HSE gives an As dangling bond (backed by one As, one Ga and one In) near the interface of Al2O3 on As-terminated In0.5Ga0.5As(001) (1.3 Å into the In0.5Ga0.5As from interface 2, the lower As-terminated (001) face of In0.5Ga0.5As against Al2O3) (remark: one site in one model; shallow levels aren't counted) a stable charge state across the In₀.₅Ga₀.₅As band gap of -1 e.